According to HSE06, Cs2Np2(PO4)F7 (space group P21/c) has a calculated band gap of 3.47 eV.
According to HSE06, Bi3CaO6 (space group R-3, #148) has a calculated band gap of 0.00 eV.
According to HSE06, GaPSeS3 (space group P1) has a calculated band gap of 3.14 eV.
According to r²SCAN, NaBiCu2F8 (space group I422) has a calculated band gap of 2.29 eV.
At the HSE06 level, CuC10N2H6I4Br2 (space group P-1, #2) shows a calculated band gap of 2.47 eV.
At the HSE06 level, Cl6GeKY (space group P-31c, #163) shows a calculated band gap of 5.16 eV.
According to HSE06, BaO5RhSr2 (space group Immm, #71) has a calculated band gap of 1.51 eV.
At the HSE06 level, ordered Rb0.5K0.5Cu2P (space group I-4m2, #119) shows a calculated band gap of 1.45 eV.